r²SCAN predicts that a hydroxyl's H at interstitial H (charge -1; with two electrons trapped on metals) in amorphous InGaZnO_x (In/Ga/Zn molar ratio 3/1/2) (remark: such values missed their lab check, which had only other elements; a learned potential made the glass; most sites may ionize in a larger cell; some sites aren't minima in HSE06; some sites include a lasting rearrangement of the glass; most sites are probably less stable than at charge +1) has a ²H quadrupole coupling e²qQ/h (C_Q), average magnitude over 20 sites of 0.251 MHz, a smallest ²H NMR quadrupolar coupling magnitude C_Q in a set of 20 sites of 0.144 MHz, a max. absolute ²H QCC (C_Q, 20 sites) of 0.294 MHz, a 1σ scatter of absolute ²H C_Q values over 20 sites of 0.033 MHz, a site-averaged ²H NMR quadrupolar coupling magnitude C_Q (6 sites whose oxygen is bonded to 2 indium and 1 zinc neighbours) of 0.263 MHz and a site-averaged ²H NMR quadrupolar coupling magnitude C_Q (3 sites whose oxygen is bonded to 1 indium and 1 gallium neighbours) of 0.275 MHz. PBEsol + defect scattering theory gives Cr_Mo in molybdenum (Mo) [Im-3m, cubic] a residual resistivity per atomic percent in the dilute limit of 0.146 μΩ cm per at.%. CCSD(T)//ωB97X-D3(BJ) predicts that the gas-phase ion-pair formation e⁻ + AlHMe2 → AlMe2⁺ + H⁻ + e⁻ (remark: not checked against measurements) has a thermochemical reaction threshold ΔE(0 K) of 9.09 eV. HSE predicts that Ru_i in silicon (Si) (charge -1, spin 1/2, about D2d symmetry, nucleus: Si with 4 Si at 2.35 to 2.36 Å, 4.51 Å from the atom with the most spin, mean of 8 alike) (remark: the isotropic part lacks core polarization) has an isotropic hyperfine constant a(²⁹Si) of -17.6 MHz and a ²⁹Si dipolar hyperfine coupling T (A∥ = a_iso + 2T) of -1.42 MHz. r²SCAN gives an Si2=N• dangling bond near the Si3N4/Si(001) interface (0.0 Å into the Si from interface 2, total charge +1, reaction: among the atoms of N-H + H in a bond of the channel, a step that breaks Si-H and Si-H and forms Si-Si and N-H) (remark: one path at one site in one model; a more direct path may be much lower; the same calculation in HSE06 missed its lab check) an energy of the activated complex (ref. neutral DB alone, H2(g) and one hole at the Si VB edge) of -1.03 eV. transition-state theory on optB88-vdW//r2SCAN+rVV10 gives the reaction PhSH → SPh* + H* (by S-H scission, with the H going to the surface's N; PhSH = benzenethiol) on clean TiN (100) facet (1.16 nm² surface unit cell, gas-phase pressure of 10 Pa) (remark: r2SCAN+rVV10 missed its lab check on sticking probabilities) a log10 of the rate constant from the adsorbed state in s⁻¹ at 250 °C of 11.1. r²SCAN gives an O atom (bonded to 3 In and 1 Zn at 2.00 to 2.41 Å) in amorphous InGaZnO_x (In/Ga/Zn molar ratio 10/1/1) (quenched structure 3, no defects) (remark: such values missed their lab check; a learned potential made the glass; the sign means little, as η is near 1) a ¹⁷O NMR quadrupolar coupling parameter C_Q of -1.38 MHz and an electric field gradient asymmetry parameter of 0.94. vdW-DF2 predicts that Zr(NMe2)4 adsorbed on Ru(0001), with a quarter layer of O in hcp hollows (2×2) (coverage 0.99 per nm², intact) (remark: not checked against measurements) has an adsorption energy (negative if bound) of -1.92 eV. HISS gives F on O's site in amorphous InGaZnO4 of low density (4.75 g/cm³) (at an O site originally bonded to Ga at 1.84 Å, Ga at 2.02 Å, In at 2.25 Å, Zn at 2.35 Å) (remark: a learned potential made the glass; not checked against measurements; one site in one model; includes a lasting rearrangement of the glass) an Ec − ε(+1/-1) of -0.29 eV. r2SCAN ΔSCF on r2SCAN+rVV10 geometries predicts that a C atom (in C6H16HfN2; bonded to 3 H and C; one of 2 alike) of the adsorbed product of the step O-H* + O-Hf(NEtMe)3* → (O)2Hf(NEtMe)2* + HNEtMe (earlier: Hf(NEtMe)4 binds at O-H and loses NEtMe as HNEtMe) on amorphous SiO2 with 4.1 OH groups/nm² (θ = 0.69 nm⁻²) (remark: not checked against measurements; one small patch, and a learned potential made the glass; the surface is metastable, as it has a lower form; the product may have lower forms) has a C 1s photoelectron peak shift on the binding-energy scale, taking C bonded to 3 H and one C in vapor-phase TEMAH as zero of -0.29 eV, an initial-state part of the C 1s shift (relative to C bonded to 3 H and C in gaseous Hf(NEtMe)4) of 0.30 eV and a final-state (screening) part of the C 1s shift (relative to C bonded to 3 H and C in gaseous Hf(NEtMe)4) of -0.59 eV. ωB97X-D3(BJ) predicts that gaseous RuHF2⁻ (triplet, anion of: difluorohydridoruthenium) has a zero-point energy of 0.247 eV. r²SCAN gives an O atom (bonded to 2 In and 1 Ga; 2.37 Å from the defect) at interstitial H (charge -1; as a hydroxyl; nearest metals In at 2.6 Å, In at 2.7 Å, Ga at 2.9 Å, Ga at 3.0 Å and Ga at 3.2 Å) in amorphous InGaO_x (In/Ga = 1/2) (remark: not checked against measurements; a learned potential made the glass; metals trap two of the electrons, and in HSE06 such forms are almost never as stable as charge +1; includes a lasting rearrangement of the glass; without the cell's charged background, about 0.2 eV higher per unit of positive charge; with the core hole its sign may differ) an initial-state contribution to the O 1s binding energy shift from the average over O atoms in the defect-free film of -0.45 eV and a change in the atom's initial-state O 1s binding energy on introducing the defect of -0.27 eV. r²SCAN gives an O atom (bonded to 1 In, 1 Ga and 2 Zn; 3.75 Å from the defect) at an O vacancy (charge +2; the missing O was bonded to 2 In and 1 Ga; nearest metals In at 2.2 Å, Ga at 2.5 Å, In at 2.5 Å, Zn at 3.4 Å and In at 3.9 Å) in amorphous InGaZnO_x (In/Ga/Zn molar ratio 1/1/2) (remark: not checked against measurements; a learned potential made the glass; includes a lasting rearrangement of the glass; without the cell's charged background, about 0.2 eV higher per unit of positive charge; with the core hole its sign may differ) an initial-state contribution to the O 1s binding energy shift from the average over O atoms in the defect-free film of -0.35 eV and a change in the atom's initial-state O 1s binding energy on introducing the defect of -0.28 eV. r2SCAN+rVV10 gives a reorganized amorphous Al2O3 surface with fluorine after HF adsorption to a coverage of 7.2 nm⁻² (surface unit cell of 1.11 nm²) (remark: a rebuilt layer, which a real surface needn't reach; one patch of a glass that a learned potential made) an average Bader charge on added H atoms coordinated to 1 O of 0.65 e and a d(H-O), mean for added H bonded to 1 O of 0.982 Å. BEEF-vdW on rescaled rev-vdW-DF2 geometries predicts that a single Si-for-Al substitution in the terminating Al plane of Al3Ta(110) (remark: the same calculation in rev-vdW-DF2 missed its lab check on pure metals) has a Si-for-Al substitution energy vs. solid silicon and aluminum of 0.05 eV and a seg. energy (ref. like site at depth 5.3 Å, negative favors this site) of -0.24 eV. rev-vdW-DF2 predicts that the reaction H2* + Br* → HBr* + H* on Si-terminated tetragonal MoSi2(112) (remark: not checked against measurements) has a reaction energy relative to isolated adsorbed species, without coadsorbate interactions of 0.80 eV. r2SCAN+rVV10 predicts that the reaction N-H* + HfCp(NMe2)3 → N-Hf(C5H5)(NMe2)2* + HNMe2 (HfCp(NMe2)3 = (cyclopentadienyl)tris(dimethylamido)hafnium) at a full inhibitor layer of 2,2,6,6-tetramethyl-3,5-heptanedione (enol) (bound by Hthd + NH2* → C11H19O2* + NH3; 1.7 per nm²), less one molecule per cell, on amorphous Si3N4 with surface densities of 4.3 NH2 and 4.3 NH per nm² (1.16 nm² surface unit cell) (remark: one patch of a glass that a learned potential made; the reference layer relaxed to a lower form; the slab has a lower form) has a net Bader charge of the reacting H atom at the TS of 0.47 e and a net Bader charge of the reacting Hf atom at the TS of 2.39 e. scalar-relativistic ωB97M-V predicts that the isolated neutral Zn–Pd diatomic system (lowest-lying state found, measured from the free-atom dissociation limit) (remark: not checked against measurements) has an interaction energy ΔE_int at 0.3 Å of 8664.1 eV, an interaction energy ΔE_int at 0.35 Å of 5811.3 eV, an interaction energy ΔE_int at 0.4 Å of 4034.3 eV, an interaction energy ΔE_int at 0.45 Å of 2908.3 eV, an interaction energy ΔE_int at 0.5 Å of 2104.7 eV and an interaction energy ΔE_int at 0.6 Å of 1098.2 eV. HSE06 on r2SCAN geometries gives interstitial Mo in amorphous Ga2O3 (net charge +5, Fermi energy at midgap, cell average over ground-state sites) (remark: not checked against measurements; a learned potential made the glass) an incorporation energy relative to an isolated Mo atom of -7.73 eV. harmonic transition-state theory on RPBE//rev-vdW-DF2 predicts that the reaction TiCpCl* → TiCl* + (Cp)* on Si-terminated TiSi(210) (axes b < c < a) (remark: DFT didn't follow the whole path) has a log10(kf/s⁻¹) at 200 °C of -5.1, a log10(kf/s⁻¹) at 300 °C of -1.8, a log10(kf/s⁻¹) at 400 °C of 0.5 and a log10 of the reverse rate constant in s⁻¹ at 300 °C, per site at unit coverages of 10.2. a collision-limit estimate on CCSD(T)//PBE0-D3(BJ) predicts that the gas-phase reaction MgF → Mg + F (remark: not checked against measurements) has an upper-bound log10 k(p→∞) at 200 °C, with k in s⁻¹ of -32.9, an upper-bound log10 k(p→∞) at 300 °C, with k in s⁻¹ of -24.6 and an upper-bound log10 k(p→∞) at 400 °C, with k in s⁻¹ of -18.8. rev-vdW-DF2 gives Al/Ni-terminated NiAl(110) with one Ni atom 0.2 Å below the surface replaced by Ti a height of the titanium atom over the uppermost atoms of the pristine surface of 0.25 Å, a Ti off-centering distance of 0.45 Å, a distance between Ti and the closest Al atom of 2.63 Å, a distance between Ti and the closest Ni atom of 2.84 Å, an atoms-in-molecules (AIM) charge of titanium of 0.79 e and a maximum host-atom displacement Δr_max of 0.16 Å. RPBE//rev-vdW-DF2 predicts that the (100) face of trimolybdenum silicide (Mo3Si) [Pm-3n, cubic] (outer planes as cut: Mo/Mo2Si/Mo/Mo2Si at depths of 0.0/1.2/2.4/3.7 Å) (remark: not checked against measurements) has a WF of 3.83 eV. r2SCAN+rVV10 predicts that one He atom in organosilicate glass (SiCOH) with two methyl groups to three Si (modelled as Si27C18O45H54) (at one cell's bottleneck, centred 2.26 Å from the nearest atom of the undisturbed glass, closest contact He to H 2.45 Å, at the transition state) (remark: the glass is a bond-switching model; what the saddle joins is unconfirmed; the barrier is only a lower bound for its path) has a highest harmonic frequency of the guest (host atoms fixed) of 220 cm⁻¹ and a rigid-host harmonic frequency ω of guest mode 2 (in descending order of frequency) of 60 cm⁻¹. transition-state theory on optB88-vdW//r2SCAN+rVV10 predicts that tetrakis(dimethylamido)hafnium adsorbed on a full inhibitor layer of butanal (bound by butanal + H* → C4H9O*; 3.0 per nm²), less one molecule per cell, on hydroxylated monoclinic ZrO2(-111) with 4.5 bridging OH nm⁻² (1.33 nm² surface unit cell) (remark: not checked against measurements; with estimated vibrations) has an Arrhenius E_des for intact molecular desorption at 250 °C of 1.91 eV, a log10 k_des (k_des in s⁻¹) for desorption of the intact molecule at 150 °C of 2.4, a log10 k_des (k_des in s⁻¹) for desorption of the intact molecule at 250 °C of 6.7 and a log10 k_des (k_des in s⁻¹) for desorption of the intact molecule at 350 °C of 9.7. ωB97M-V/SMD//B3LYP-D4 predicts that the first intermediate in the aqueous cleavage of the Ti-O bond of Ti(OH)3-OTi(OH)3 (a cluster model of TiO2) by H2O2 (keeping its O-O bond) (3 further explicit waters, etchant at 1 mol/L, a path on which the metal first binds the new group; at this point: with the bond whole and a new group other than water on the metal) has a Wiberg bond order between the central Ti and the leaving O of 0.88, a partial charge on the central Ti from IAO population analysis of 1.50 e and a partial charge on the leaving oxygen from intrinsic atomic orbital analysis of -0.74 e. HISS predicts that complex of one oxygen vacancy and 2 hydrogen atoms near the a-Al2O3/a-InGaZn4O7 interface (0.7 angstroms inside the Al2O3 (amorphous) from interface 1) (remark: one site in one model; a metastable level in HSE06; the passivant doesn't stay bonded at the defect; includes a wider rearrangement of the stack; the same calculation in HSE06 missed its lab check) has a Fermi level above the amorphous InGaZn4O7 VBM at which charge states +3 and +2 have equal formation energy of 1.50 eV. r²SCAN gives a Zn atom (bonded to 5 O; 3.99 Å from the defect) at interstitial H (charge -1; as a hydroxyl; nearest metals Ga at 2.4 Å, Zn at 2.6 Å, Zn at 2.8 Å, In at 2.9 Å and Ga at 3.0 Å) in amorphous InGaZnO_x (In/Ga/Zn molar ratio 4/2/3) (remark: not checked against measurements; a learned potential made the glass; metals trap two of the electrons, and in HSE06 such forms are almost never as stable as charge +1; without the cell's charged background, about 0.2 eV higher per unit of positive charge; with the core hole its sign may differ) an initial-state contribution to the Zn 1s binding energy shift from the average over Zn atoms in the defect-free film of -0.24 eV and a change in the atom's initial-state Zn 1s binding energy on introducing the defect of 0.03 eV. RPBE//r2SCAN+rVV10 predicts that the reaction HCl(g) → HCl(surface, split or whole) on hydroxylated wurtzite ZnO(0001) with 5.6 bridging OH per nm², plus 7.4 HCl per nm² adsorbed on it (surface unit cell of 1.08 nm²) (remark: not checked against measurements; a rebuilt layer, which a real surface needn't reach; the polar slab has an unscreened field) has a cumulative average reaction energy up to this coverage, starting from zero of -1.00 eV and an average ΔE of reaction over the coverage range from 5.6 per nm² to the present coverage of -0.07 eV. r2SCAN ΔSCF on r2SCAN+rVV10 geometries predicts that an F atom (in F5W; bonded to W; F-W 1.85 Å) of the adsorbed product of the step O-H* + WF6 → O-WF5* + HF on hydroxylated m-HfO2(-111) with terminal and bridging OH coverages of 2.3 and 2.3 nm⁻² (θ = 0.76 nm⁻²) (remark: not checked against measurements; the product may have lower forms) has a F 1s binding energy shift relative to F bonded to W in gas-phase WF6 of -3.54 eV, a F 1s XPS shift due to initial-state effects, relative to W-bound F in WF6 vapor of -2.33 eV and a final-state component ΔE_final of the F 1s shift from F bonded to W in WF6 gas of -1.21 eV. PBE0-D3(BJ)//ωB97X-D3(BJ) predicts that the gas-phase dissociative electron attachment e⁻ + Al(vinyl)Cl2 → Al(vinyl)Cl + Cl⁻ (remark: not checked against measurements) has a thermochemical reaction threshold ΔE(0 K) of 1.47 eV. r2SCAN+rVV10 predicts that one He atom in hydrogenated silicon nitride glass (SiN:H, H atomic fraction 20%) represented by Si44N62H26 (TS structure at one cell's bottleneck, ring: 10 Si and 10 N, center to nearest atom of undisturbed glass: 1.69 Å, shortest contact: He–H 1.94 Å) (remark: the glass is a bond-switching model) has a highest harmonic frequency of the guest (host atoms fixed) of 500 cm⁻¹ and a rigid-host harmonic frequency ω of guest mode 2 (in descending order of frequency) of 210 cm⁻¹.